According to r²SCAN+rVV10, orthorhombic Be₂HgZnTe₄ (No. 25) has a CBM effective mass of 0.27 m0.
According to mBJ, tetragonal Cs₂CaCdSb₂ (No. 115) has a CBM effective mass of 0.23 m0.
At the r²SCAN+rVV10 level, monoclinic Sn₃PbF₄Br₄ (No. 8) shows a CBM effective mass of 0.32 m0.
According to r²SCAN, tetragonal ZnAl₂SnN₄ (No. 82) has a CBM effective mass of 0.23 m0.
According to r²SCAN, Sr2HgO3 (I4/mmm) has a CBM effective mass of 0.33 m0.
According to mBEEF, monoclinic LuGaSe₂ (No. 6) has a CBM effective mass of 0.15 m0.
According to WC, monoclinic KCdClBr₂ (No. 11) has a CBM effective mass of 0.38 m0.
At the PBEsol level, Cd2Hg3ZnS6 (Cm) (remark: doubtful: the gap is so narrow that the bands may be inverted) shows a CBM effective mass of 0.04 m0.